We ran r²SCAN on UPu5P6 in C2/m and found that its Bader partial charge averaged over U sites is 1.75 e, its Bader partial charge averaged over Pu sites is 1.56 e and its Bader partial charge averaged over P sites is -1.59 e.